| Crystal | Space group | System | Functional | Energy of formation [eV per atom] | measured |
|---|---|---|---|---|---|
| RbKHf4Sb4ON | P2/m | - | DFT-r2SCAN | -0.99 | - |
| Sr2CuGa2P3 | P-6m2 | - | DFT-r2SCAN | -0.84 | - |
| ordered Mg0.9375Zn0.0625O | F-43m | - | r2SCAN0 | -2.21 | - |
| Sr5CuO3(O2)3 | P2/c | - | r2SCAN+U+rVV10 | -2.25 | - |
| DyIn3O6 | Ibca | - | DFT-r2SCAN | -2.34 | - |
| Zr5Cd4SnB8 | R3m | - | DFT-PBEsol | -0.76 | - |
| TlGeCl3 | P212121 | - | r2SCAN+rVV10 | -1.09 | - |
| β-PbO2 | - | - | r2SCAN+U | -1.06 | formation enthalpy -0.947 eV/atom (298 K) |
| BaRuO3 | Pna21 | - | r2SCAN+U | -1.96 | - |
| Ta3Ru2P2 | I4/mmm | no spin | DFT-r2SCAN | -0.51 | - |
| Sn3Se2S | Pnma | - | r2SCAN+rVV10 | -0.49 | - |
| Cr3SnC6SbTe2 | P21/m | - | DFT-r2SCAN | -0.08 | - |
| Na2BiS2 | P-1 | - | r2SCAN+rVV10 | -0.90 | - |
| MoHgB | Imma | - | PBE0 | -0.09 | - |
| ordered Ba0.5Sr0.5Au2O4 | I-4 | - | DFT-r2SCAN | -1.22 | - |
| SrB7C2N4H3 | P1 | - | DFT-HSE06 | -0.76 | - |
| K2Cu2TiS4 | P42/mcm | - | DFT-r2SCAN | -1.24 | - |
| KScZr2O2N2 | R3m | - | DFT-r2SCAN | -2.44 | - |
| ordered Rb0.5K0.5NbO3 | P4mm | - | DFT-r2SCAN | -2.73 | - |
| Rh | P-31m | - | DFT-r2SCAN | 0.24 | - |
| LaOs2B2 | Fddd | - | r2SCAN+rVV10 | -0.49 | - |
| MoAl4 | Im-3m | - | DFT-r2SCAN | -0.05 | - |
| Pt8GaAs | P4/m | - | r2SCAN+rVV10 | -0.10 | - |
| Ca3Au4Ga7 | Immm | - | DFT-r2SCAN | -0.54 | - |